DFT results

Formula; Space group; Method; Result
rhombohedral hafnium vanadium molybdenum oxide (HfV2MoO6); R3; r2SCAN+U; VB1–VB2 splitting in the spin channel of the VBM 0.00 eV
rhombohedral lithium cerium yttrium selenide (Li4Ce3YSe8); R-3m; DFT-r2SCAN; "VB1–VB2 splitting in the spin channel of the VBM 0.00 eV; depth of the opposite-spin valence-band top below the VBM 1.36 eV"
triclinic sodium silver nickel bromide (Na2AgNiBr6); P1; r2SCAN+U+rVV10; VB1–VB2 splitting in the spin channel of the VBM 0.01 eV
orthorhombic gold chloride (Au2Cl3); Fdd2; r2SCAN+rVV10; VB1–VB2 splitting in the spin channel of the VBM 0.04 eV
monoclinic potassium yttrium uranium telluride (K2YUTe4); P2/m; r2SCAN+rVV10; VB1–VB2 splitting in the spin channel of the VBM 0.03 eV
orthorhombic copper cobalt oxide (Cu3Co9O16); C222; r2SCAN+U; VB1–VB2 splitting in the spin channel of the VBM 0.00 eV
orthorhombic cesium manganese tin telluride (Cs2MnSnTe4); Fddd; r2SCAN+rVV10; VB1–VB2 splitting in the spin channel of the VBM 0.00 eV
tetragonal manganese gallium tantalum oxide (MnGaTaO6); P42nm; r2SCAN+U; VB1–VB2 splitting in the spin channel of the VBM 0.35 eV
Li4Ni2OF7; Cm; r2SCAN+U; VB1–VB2 splitting in the spin channel of the VBM 0.22 eV
monoclinic CaFeP2O7; P21/c; r2SCAN+U; VB1–VB2 splitting in the spin channel of the VBM 0.05 eV
tetragonal Fe(SeO4)Cl; P4/nmm; r2SCAN+U; VB1–VB2 splitting in the spin channel of the VBM 0.00 eV
rhombohedral lithium thallium manganese bromide (Li2TlMnBr6); R-3; r2SCAN+U+rVV10; VB1–VB2 splitting in the spin channel of the VBM 0.13 eV
Cu2MnSiSe4; I-42m; DFT-r2SCAN; VB1–VB2 splitting in the spin channel of the VBM 0.01 eV
tetragonal strontium titanium iridium oxide (Sr4Ti3IrO12); P4/m; DFT-r2SCAN; VB1–VB2 splitting in the spin channel of the VBM 0.00 eV
SrMg2MnH8; P-3m1; DFT-r2SCAN; VB1–VB2 splitting in the spin channel of the VBM 0.22 eV
monoclinic lithium ytterbium osmium oxide (LiYb2OsO6); P21/c; DFT-r2SCAN; VB1–VB2 splitting in the spin channel of the VBM 0.05 eV